DFT results

Compound	Symmetry	System	Theory	Remark	Result
Rh	Fm-3m, #225	Al_Rh + N_i defect complex, 108-site supercell, pair separation 4.27 Å, 1 common host neighbor, N coordinated by 6 Rh	r2SCAN	-	change in total relaxation volume on association of the two defects -0.2 Å^3; maximum displacement d_max of the host atoms 0.12 Å; Al Bader charge 2.08 e; minimum Al-Rh distance 2.62 Å; off-centre shift of aluminum relative to its lattice site 0.02 Å; N Bader charge -0.88 e
a 3-atom Sn cluster on TiN(111), with a full layer of F in the places of the next N	-	lowest form found, unreacted with the surface	PBEsol	the same calculation in r2SCAN+rVV10 missed its lab check; rests on an intact structure that is metastable against reacting with the surface; an idealized termination	binding energy per atom relative to isolated adatoms (positive = bound) 1.79 eV; dissociation energy for loss of one atom as an isolated adatom 3.02 eV
hydroxylated cubic bixbyite In₂O₃(111) (3.4 bridging OH/nm²)	-	N atom (in C6H18N3Ti; bonded to 2 C and Ti) of the adsorbed product of the step O-H* + Ti(NMe2)4 → O-Ti(NMe2)3* + HNMe2, coverage 0.56 × 10¹⁴ cm⁻²	r2SCAN+rVV10	the product may have lower forms	bond length d(N-C) 1.45 Å; bond length d(N-Ti) 1.90 Å; vertical offset Δz from the highest non-H atom of the pre-adsorption surface 3.4 Å
RuSi	Pm-3m, #221	Ga solute, rich limits from the elemental reference phases or the onset of spontaneous vacancy formation, neglecting secondary compound phases	optB86b-vdW on r2SCAN geometries	the same calculation in r2SCAN missed its lab check; may not be converged with the cell's size; this route is in doubt	activation energy for Ru-vacancy-mediated diffusion at equilibrium under Ru-rich conditions, referenced to the most stable site 8.08 eV; equilibrium Ea for Si-vacancy-assisted diffusion from the ground-state site, Ru-rich 1.78 eV; equilibrium Ea for Ru-vacancy-assisted diffusion from the ground-state site, Si-rich 6.28 eV; activation energy for Si-vacancy-mediated diffusion at equilibrium under Si-rich conditions, referenced to the most stable site 2.38 eV
amorphous InZnO_x (In/Zn = 5/1)	-	Zn atom (neighbours O at 1.95, 2.05, 2.05 and 2.19 Å; H at 1.89 Å; nearest metal In at 3.06 Å; 1.89 Å from the defect) at an O vacancy holding one H (charge +1; as H on metal; the missing O was bonded to 3 In and 1 Zn; nearest metals In at 1.8 Å, In at 2.0 Å, Zn at 2.2 Å, In at 2.4 Å and In at 3.4 Å)	r2SCAN ΔSCF	not checked against measurements; a learned potential made the glass; includes a lasting rearrangement of the glass; without the cell's charged background, about 0.2 eV higher per unit of positive charge	Zn 2p chemical shift in binding energy, referenced to the average of all Zn sites in the defect-free film 0.50 eV
reaction Ti(N(CH3)2)3Cp(g) + 2 SiH3CH3(g) → TiSi2(s) + 3 CH3NCH2(g) + 7/3 CH3CCH(g) + 16/3 H2(g)	-	-	ωB97M-V with measured sublimation enthalpies and rev-vdW-DF2's formation energy of the solid	this method missed its lab check	reaction enthalpy at 298 K 7.29 eV
amorphous InZnO_x (In/Zn = 2/1)	-	O atom (bonded to 2 In and 1 Zn; 3.30 Å from the defect) at interstitial H (charge +1; as a hydroxyl; nearest metals Zn at 2.4 Å, In at 2.6 Å, In at 2.7 Å, In at 2.7 Å and Zn at 3.0 Å)	HSE06 on r2SCAN geometries	such values missed their lab check; a learned potential made the glass; includes a lasting rearrangement of the glass; the sign means little, as η is near 1	C_Q(¹⁷O) 4.30 MHz
AlGa₃P₄	P-43m, #215	point defect Sr_Ga, alloy with ordered site occupancies	r2SCAN with HSE06 band edges	a charge may not be stable; this method missed its lab check	maximum stable charge state 1 e
uncovered (0001) face of ruthenium	-	band of the antisymmetric Ru-C stretch of C bonded to two C and four Ru (mixed with the antisymmetric Ru-C stretch of CH bonded to two C and two Ru; one mode per cell) at the reacting site after the step RuCp2 → C10H9Ru* + H* (RuCp2 dissociates at a C-H bond of a ring), 1.0 nm² per periodic cell	r2SCAN+rVV10	such values missed their lab check in r2SCAN+rVV10; the product may have lower forms	ν̃_harm 464 1/cm; harmonic frequency with H replaced by D 448 1/cm
a-InGaZnO (In:Ga:Zn = 2:1:1)	-	Zn atom (bonded to 4 O; to 5 O without the defect; 1.88 Å from the defect) at an O vacancy (charge +2; the missing O was bonded to 2 Ga and 1 Zn; nearest metals Ga at 1.8 Å, Zn at 1.9 Å, Ga at 2.7 Å, Ga at 2.7 Å and Ga at 3.4 Å)	r2SCAN	not checked against measurements; a learned potential made the glass; without the cell's charged background, about 0.2 eV higher per unit of positive charge; with the core hole its sign may differ	Zn 1s XPS binding energy shift (initial-state approximation) referenced to the mean of all Zn sites in the defect-free film 0.50 eV; initial-state ΔBE(Zn 1s) vs. the same atom without the defect 0.22 eV
the reaction CO* → C* + O* on Si-terminated TaSi2(10-12) precovered with 5.9 O per nm²	-	1.53 nm² cell	harmonic transition-state theory on optB88-vdW//rev-vdW-DF2	the same calculation in rev-vdW-DF2 missed its lab check on clean surfaces' barriers; the surface itself rearranges; the barrier may be too high, as the path starts above the reactants' lowest state	log10 k_fwd (s⁻¹) at 200 °C -1.9; log10 k_fwd (s⁻¹) at 300 °C 0.5; log10 k_fwd (s⁻¹) at 400 °C 2.2; log₁₀(k_−1/s⁻¹), reverse step, per site with θ = 1 for each reacting adsorbate, T = 300 °C -12.8
gas-phase reaction Co(CF₃)(CO)₄⁻ → Co(CF₃)(CO)₃⁻ + CO	-	-	ωB97M-V//ωB97X-D3(BJ)	not checked against measurements; the double hybrid and the other functionals disagree	dissociation energy (T = 0 K) 0.16 eV
amorphous In-Ga-Zn oxide (In:Ga:Zn = 2:3:1)	-	O atom (bonded to 4 In; 3.44 Å from the defect) at an O vacancy (charge +2; the missing O was bonded to 4 In; nearest metals In at 2.0 Å, In at 2.3 Å, In at 2.3 Å, In at 2.4 Å and Ga at 3.8 Å)	HSE06 on r2SCAN geometries	such values missed their lab check; a learned potential made the glass; includes a lasting rearrangement of the glass	C_Q(¹⁷O) 3.07 MHz
RhSi	Pnma	Be migration by the vacancy mechanism, on Si's site, paired with a vacancy of Si, axes b < a < c	optB86b-vdW on r2SCAN geometries	not checked against measurements	solute–vacancy binding enthalpy at 0 K (positive when the pair is bound) 0.06 eV
O vacancy near the o-Hf₀.₅Zr₀.₅O₂(100)/a-Al₂O₃ interface	-	0.0 Å into the amorphous Al2O3 from interface 1, total charge +2, reaction: H in the O vacancy + H on a nearby anion → the vacancy + H2	HISS + transition-state theory with a kT/h prefactor	one path at one site in one model; not checked against measurements	log10(kf/s⁻¹) with zero-point energy correction at 125 °C -1.2; log10(kf/s⁻¹) with zero-point energy correction at 400 °C 4.8
reaction Al(N(CH3)2)* → Al* + N(CH3)2* on Al/Cu-terminated θ-CuAl2(101)	-	-	rev-vdW-DF2	this method puts whole depositions too far uphill	reaction energy with each species adsorbed separately -0.01 eV
tetragonal (P42/nmc) ZrO₂ co-doped with 6.25 at.% Al and 6.25 at.% V (cation basis)	-	stress-free, Zr₂₈Al₂V₂O₆₄ SQS supercell, one configuration	r2SCAN	the same calculation in r2SCAN+rVV10 missed its lab check; the tetragonal cell is distorted, and is tetragonal only on average	total energy relative to monoclinic 0.4 meV per formula unit
amorphous In-Ga oxide (In:Ga = 3:1)	-	O atom (bonded to 2 In and 1 Ga; 2.79 Å from the defect) at interstitial H (charge -1; as H on metal; nearest metals Ga at 1.6 Å, In at 2.4 Å, In at 3.1 Å, In at 3.3 Å and Ga at 3.6 Å)	r2SCAN	not checked against measurements; a learned potential made the glass; usually not the lowest form at this charge; includes a lasting rearrangement of the glass; without the cell's charged background, about 0.2 eV higher per unit of positive charge; with the core hole its sign may differ	O 1s XPS binding energy shift (initial-state approximation) referenced to the mean of all O sites in the defect-free film 0.38 eV; initial-state ΔBE(O 1s) vs. the same atom without the defect 0.14 eV
second transition state in the aqueous oxidation of the Ge-H bond of Ge(GeH3)(OH)2-H (a cluster model of germanium) by H2O2	-	3 further explicit waters, etchant at 1 mol/L, multistep oxidation; at this point: H-O forms, Ge-H breaks and O-O breaks	B3LYP-D4/C-PCM	-	Ge-H bond distance (bond to the leaving group) 1.613 Å; abs(ν_imag) 709 1/cm
bare Pd(111) following oxygen adsorption, 22.9 × 10¹⁴ cm⁻² O added	-	reaction H2O(g) → O(surface) + H2(g), 0.79 nm² slab cell	rev-vdW-DF2//r2SCAN+rVV10	r2SCAN+rVV10 missed its lab check; a rebuilt layer, which a real surface needn't reach; its electronic state is in doubt; r2SCAN+rVV10's magnetism here may be an artefact	mean ΔE_rxn from zero up to this coverage 1.64 eV
reaction TiCpCl3* → TiCpCl2* + Cl* on Al-terminated Al3Ti(110) precovered with 5.0 C2H5 per nm²	-	slab cell with a surface area of 1.4 nm²	harmonic transition-state theory on RPBE//rev-vdW-DF2	the program warned about an electronic state; the layer rearranges into a higher form than its reference, and a lower one may exist; may be too fast, as any rise to the separated fragments isn't counted	decadic logarithm of the reactive sticking coefficient at 300 °C in the absence of blocking by the layer -18.4
amorphous GaZnO_x (Ga/Zn = 1/1)	-	Zn atom (with a share of the trapped electrons; neighbours O at 1.92, 2.04 and 2.14 Å; nearest metal Ga at 2.35 Å; 2.36 Å from the defect) at an O vacancy holding one H (charge -1; as H on metal; the missing O was bonded to 2 Ga and 1 Zn; nearest metals Ga at 1.8 Å, Ga at 1.8 Å, Zn at 2.4 Å, Zn at 3.0 Å and Zn at 3.3 Å)	HSE06 ΔSCF on r2SCAN geometries	not checked against measurements; a learned potential made the glass; metals trap two of the electrons; without the cell's charged background, about 0.2 eV higher per unit of positive charge	Zn 2p chemical shift in binding energy, referenced to the average of all Zn sites in the defect-free film -0.11 eV
RhAl	Pm-3m	K migration by the vacancy mechanism, on Al's site, paired with a vacancy of Al	optB86b-vdW on r2SCAN geometries	the same calculation in r2SCAN missed its lab check; an upper bound	diffusion activation energy at constant vacancy concentration 1.86 eV
reaction Ir(EtCp)(chd)* → Ir(chd)* + (EtCp)* on Ir(211) precovered with 1.6 (EtCp) per nm²	-	1.82 nm² cell, chd: 1,3-cyclohexadiene	RPBE//rev-vdW-DF2	the barrier may be far too high, as the path may not begin at the reactant's lowest pose	ETS relative to the gas-phase reactant 2.13 eV